{"formula": "Pd2In3", "sg": "P-3m1", "case": "Ti substituting for In (6-fold site), 1 in 18", "xc": "MACE-MPA-0 (machine-learned potential)", "energy of substitution [eV]": 0.41}
{"formula": "K3NaCu2P2", "sg": "Pm", "case": "Ba substituting for K (site 2 of 3), 1 in 12", "xc": "DFT (PBEsol)", "energy of substitution [eV]": -0.22}